Computed values

r²SCAN+rVV10 run on RbK2Au3Sb2 in R-3m finished: average electron effective mass = 0.23 m_e
r²SCAN+rVV10 run on NaTlBi2S4 in C2/m finished: average electron effective mass = 0.25 m_e